| compound | symmetry | system | functional | remark | result |
|---|---|---|---|---|---|
| rhombohedral Al2O3 | R-3c | corundum-type, under uniaxial compressive stress along [0001] | DFT (PBEsol) | - | true compressive stress at 0.8% compression 3.41 GPa; true compressive stress at 2% compression 8.57 GPa; true compressive stress at 4% compression 17.2 GPa; true compressive stress at 6% compression 25.8 GPa; true compressive stress at 8% compression 34.4 GPa; true compressive stress at 10% compression 43.2 GPa |
| a free-standing (-111) film of 6 cation layers cut from monoclinic (P21/c) HfO2 | - | bare, doped with 1 Ta for Hf and 1 N for O per 44 Å² cell, dopants in the outermost cation layer | r²SCAN+rVV10 | not checked against measurements | shortest Ta–N distance 1.90 Å; average bond vector change in regions remote from the dopants 0.01 Å |
| the gas-phase dissociative electron attachment e⁻ + MoCl(CO)2 → Mo(CO)2 + Cl⁻ | - | - | ωB97M-V//ωB97X-D3(BJ) | not checked against measurements; a ground state's spin is unsure | 0 K thermochemical limit for the reaction 0.88 eV |
| wurtzite GaN | - | Ga-site Mn (Mn_Ga), charge -1, spin 5/2, about C3v symmetry, nucleus: Ga with 4 N at 1.90 to 1.96 Å, 3.19 Å from the atom with the most spin, mean of 6 alike | hybrid DFT (HSE06) | the isotropic part lacks core polarization | Fermi contact term for ⁶⁹Ga 8.42 MHz; anisotropic part (A∥ − a_iso)/2 of the ⁶⁹Ga hyperfine interaction 0.56 MHz |
| dissociation of gas-phase HfF2Cl⁺ into HfF2⁺ and Cl | - | - | ωB97M-V//ωB97X-D3(BJ) | not checked against measurements | ΔE_diss(0 K) 4.84 eV |
| cubic Y2O3 | Ia-3 | Ga on Y's site, on the 8a site with 6 O neighbours at a mean 2.28 Å | hybrid DFT (HSE06) | this charge state isn't settled | d_min(Ga–O), q = +4 1.83 Å; Ga dopant offset from the lattice site at q = +4 0.84 Å; d_min(Ga–O), q = +3 1.86 Å; Ga dopant offset from the lattice site at q = +3 0.55 Å; d_min(Ga–O), q = +2 1.86 Å; Ga dopant offset from the lattice site at q = +2 0.43 Å |
| the gas-phase reaction SeH(iBu) → SeH2 + Me2C=CH2 | - | - | r²SCAN-D4//PBE0-D3(BJ) | not checked against measurements | reaction enthalpy at 298 K 66.4 kJ mol⁻¹ |
| beta-Si3N4 | P63/m | Hf on Si's site next to Mg on Si's site, charge 0, C1 symmetry, local vibrational mode: the 2nd highest of 4, mostly of atoms other than the defect's Mg | DFT (r2SCAN) | may lie within the host's longitudinal optical band | harm. freq. 1171 cm⁻¹; harmonic wavenumber after ¹⁴N → ¹⁵N isotope substitution at an N site 1.92 Å from the defect Mg atom 1154 cm⁻¹ |